EtCpH adsorbed on Al-terminated Ni2Al3(10-11), EtCpH: 1-ethylcyclopentadiene | optB88-vdW//rev-vdW-DF2 (remark: the same calculation in rev-vdW-DF2 missed its lab check on binding energies) | Gibbs adsorption energy within the harmonic approximation at 200 °C and 10 Pa -0.62 eV | Gibbs adsorption energy within the harmonic approximation at 300 °C and 10 Pa -0.32 eV | Gibbs adsorption energy within the harmonic approximation at 400 °C and 10 Pa -0.02 eV
HN(CH$_3$)$_2$* on ScSi(010) (Sc/Si termination, cell with c < a < b) | r2SCAN+rVV10//rev-vdW-DF2 (remark: the same calculation in rev-vdW-DF2 missed its lab check on binding energies) | Gibbs adsorption energy within the harmonic approximation at 200 °C and 10 Pa -0.01 eV | Gibbs adsorption energy within the harmonic approximation at 300 °C and 10 Pa 0.23 eV | Gibbs adsorption energy within the harmonic approximation at 400 °C and 10 Pa 0.47 eV
AlH$_2$(acac) on the Al-terminated NiAl(100) slab, acac: acetylacetonate | rev-vdW-DF2 (remark: this method missed its lab check on binding energies; a bond is so stretched that an adsorbate may be little more than its pieces) | Gibbs adsorption energy within the harmonic approximation at 200 °C and 10 Pa -2.15 eV | Gibbs adsorption energy within the harmonic approximation at 300 °C and 10 Pa -1.82 eV | Gibbs adsorption energy within the harmonic approximation at 400 °C and 10 Pa -1.50 eV
RhCl(PF₃)₂ adsorbed on the Rh(100) surface | rev-vdW-DF2 (remark: this method missed its lab check on binding energies; a bond is so stretched that an adsorbate may be little more than its pieces; some starts fell apart, so it may be short-lived) | Gibbs adsorption energy within the harmonic approximation at 200 °C and 10 Pa -2.59 eV | Gibbs adsorption energy within the harmonic approximation at 300 °C and 10 Pa -2.32 eV | Gibbs adsorption energy within the harmonic approximation at 400 °C and 10 Pa -2.05 eV